Calculated properties

ωB97M-V//ωB97X-D3(BJ) gives gaseous TiCl(NMe2)2 (name: chlorobis(dimethylamido)titanium) a proportion of Ti 3d character in the vertically ionised molecular orbital of 80 %, a proportion of Ti 4s character in the vertically ionised molecular orbital of 13 %, an ionized-orbital character not attributable to occupied free-atom shells (vertical ionization) of 5 % and an RMS radius of the vertically ionized orbital of 1.2 Å.